Computed values

K2SrNpSe4 (space group P2/m, No. 10) was studied in r²SCAN+rVV10, where its band centre from the valence band top (filled shells, Se 4p) equals -1.33 eV. Within DFT-HSE06, K2NdAcO4 (space group P2/m) (remark: 4f levels left out) is found to have a theoretical band gap of 4.66 eV. Within DFT-r2SCAN, LiAg2Bi3S6 (space group C2/m) is found to have an energy above hull of 8 meV/atom, a cohesive energy of 3.15 eV/atom, a density of 6.54 g/cm³ and a formation energy with spin-orbit coupling of -0.407 eV/atom. Within DFT-r2SCAN, AcInO3 (space group Pnma, No. 62) is found to have a theoretical band gap of 3.14 eV. Zr2IrPd (space group P21/m) was studied in DFT-r2SCAN, where its electrons per atom (filled shells, Zr 4d) equals 2.9, its band centre from the Fermi level (filled shells, Zr 4d) equals -2.55 eV, its electrons per atom (filled shells, Ir 5d) equals 8.0, its band centre from the Fermi level (filled shells, Ir 5d) equals -3.08 eV, its electrons per atom (filled shells, Pd 4d) equals 9.2 and its band centre from the Fermi level (filled shells, Pd 4d) equals -3.82 eV. Na4MnTeO6 (space group C2, No. 5) was studied in r²SCAN+U, where its volume equals 11.8 Å³ per atom. Within r²SCAN+rVV10, C17H15ClO5 (space group P-1) is found to have a mean Bader charge (C) of 0.29 e, a mean Bader charge (H) of 0.08 e, a mean Bader charge (O) of -1.17 e and a mean Bader charge (Cl) of -0.25 e. ZnMnF4 (space group Cc, No. 9) was studied in r²SCAN+U, where its magnetic moment equals 0.00 μB per atom. HfTi2NiCu2Al3 (space group Amm2) was studied in DFT-r2SCAN, where its states at the Fermi level equals 0.42 per eV per atom. C17H21N (space group P-1, No. 2) was studied in DFT-HSE06, where its theoretical band gap equals 4.84 eV. Rb2ThSi3O9 (space group P63/m, No. 176) was studied in r²SCAN + spin-orbit coupling, where its valence spin splitting equals 0.00 meV, its valence spin splitting coefficient α equals 0.00 eV Å, its conduction spin splitting equals 0.00 meV and its conduction spin splitting coefficient α equals 0.00 eV Å. slawsonite (strontium aluminosilicate) was studied in DFT-r2SCAN, where its mean Bader basin volume (Sr) equals 17.9 Å³, its mean Bader basin volume (Al) equals 3.5 Å³, its mean Bader basin volume (Si) equals 2.8 Å³ and its mean Bader basin volume (O) equals 17.9 Å³. Within DFT-r2SCAN, TiBe (space group Pm-3m) is found to have a formation energy of -0.16 eV per atom. Within DFT-r2SCAN, FeNi2Au (space group Pmmm) is found to have a sizes of spin moments (with spin-orbit coupling, Fe) of 3.19 μB, a sizes of spin moments (with spin-orbit coupling, Ni) of 0.78 μB and a net spin moment (with spin-orbit coupling) of 4.53 μB per formula unit. V2MoTe6 (space group C2/m, No. 12) was studied in r²SCAN+rVV10, where its elastic constant (C46) equals 13.9 GPa. La3NiC4 (space group C2/m, No. 12) was studied in DFT-r2SCAN, where its nearest neighbours (C–C) equals 1.33 Å, its nearest neighbours (Ni–C) equals 1.79 Å and its nearest neighbours (La–C) equals 2.61 Å. Within r²SCAN+rVV10, Cs8Au3Cl4F (space group R-3m) is found to have a nearest neighbours (Cs–F) of 3.24 Å, a nearest neighbours (Cs–Cl) of 3.39 Å and a nearest neighbours (Cs–Au) of 3.50 Å. Within DFT-r2SCAN, CuCr5S8 (space group F-43m, No. 216) is found to have a field gradient Vzz (Cu) of 0.00 ×10²¹ V/m². Within DFT-r2SCAN, La2InGe2 (space group P4/mbm, No. 127) is found to have a field gradient Vzz (La) of 9.53 ×10²¹ V/m², a field gradient's asymmetry (La) of 0.35, a quadrupole coupling size (La) of 47.4 MHz, a highest NQR line (La) of 10.0 MHz, a field gradient Vzz (In) of -9.55 ×10²¹ V/m² and a field gradient's asymmetry (In) of 0.00. Nb2WRh9 (space group P4/mmm, No. 123) was studied in DFT-r2SCAN, where its states at the Fermi level per eV per atom of its element (Nb 4d) equals 0.23, its states at the Fermi level per eV per atom of its element (W 5d) equals 0.29 and its states at the Fermi level per eV per atom of its element (Rh 4d) equals 0.55. Rb2CaNpO4 (space group P2/m, No. 10) was studied in r²SCAN+U, where its nearest neighbours (Np–O) equals 2.20 Å, its nearest neighbours (Ca–O) equals 2.41 Å and its nearest neighbours (Rb–O) equals 2.84 Å. Within DFT-r2SCAN, Sr2Pt4GaAl3 (space group P-4m2, No. 115) is found to have a wavelength (dip in reflectance) of 390 nm and a reflectance (dip in reflectance) of 39 %. CsAgBi2O4 (space group C2/m) was studied in r²SCAN+rVV10 shifted to the HSE06 gap, where its refractive index at long wavelengths equals 2.12, its electronic permittivity equals 4.51, its refractive index at 589 nm equals 2.21, its birefringence at long wavelengths equals 0.189, its birefringence at 589 nm equals 0.217 and its Abbe number equals 16. Within DFT-r2SCAN, Mn2CoAl (space group F-43m, No. 216) is found to have a permittivity at 633 nm (ε1) of 10 and a permittivity at 633 nm (ε2) of 27. Within DFT-r2SCAN, Ba2PdAl2 (space group R-3m, No. 166) (remark: elastically unstable) is found to have an elastic constant (C11) of 84.4 GPa, an elastic constant (C12) of 28.8 GPa, an elastic constant (C13) of 0.6 GPa, an elastic constant (C33) of 28.7 GPa, an elastic constant (C44) of -2.3 GPa and an elastic constant (C14) of -0.7 GPa. Experimentally, GeTe (R3m) has a bulk modulus of 49.9 GPa. rhombohedral germanium monotelluride was studied in r²SCAN+rVV10, where its gap slope with pressure equals -72.9 meV/GPa, its theoretical gap slope with log volume equals 2.59 eV, its theoretical least direct gap slope with log volume equals 4.23 eV and its hydrostatic bulk modulus equals 35.6 GPa. Within r²SCAN+rVV10, C8H9BCuF6N4 (space group P4/nbm, No. 125) is found to have a mean spins with what they induce (Cu) of 1 μB. Within r²SCAN+rVV10 shifted to the HSE06 gap, C9H20O4S2 (space group P-1, No. 2) is found to have a refractive index at long wavelengths of 1.62, an electronic permittivity of 2.61, a refractive index at 589 nm of 1.63, a birefringence at long wavelengths of 0.024, a birefringence at 589 nm of 0.026 and a Abbe number of 68. Within r²SCAN+rVV10, AgBi2Se3Cl (space group P21/m, No. 11) is found to have an elastic constant (C11) of 63.4 GPa, an elastic constant (C12) of 36.9 GPa, an elastic constant (C13) of 43.3 GPa, an elastic constant (C22) of 81.2 GPa, an elastic constant (C23) of 40.1 GPa and an elastic constant (C33) of 73.6 GPa. Within DFT-r2SCAN, NaInSiS4 (space group Cmcm, No. 63) is found to have an electron density of states mass of 0.43 m_e, an effective density of conduction states at 300 K of 7e+18 per cm³, a distance to the next conduction band of 0.50 eV, a hole mass of 1.6 m_e, a hole density of states mass of 2.0 m_e and an effective density of valence states at 300 K of 7.2e+19 per cm³. Cu14ZnAs (space group Amm2, No. 38) was studied in DFT-r2SCAN, where its plasma frequency equals 5.23 eV, its rms Fermi velocity equals 6.63 ×10⁵ m/s, its resistivity times mean free path equals 12.9 ×10⁻¹⁶ Ω m², its lowest plasma frequency equals 4.83 eV, its highest plasma frequency equals 5.85 eV and its resistivity times mean free path along best axis equals 10.9 ×10⁻¹⁶ Ω m². NiCu3Zn4 (space group P4/mmm) was studied in DFT-r2SCAN, where its states at the Fermi level equals 0.30 per eV per atom.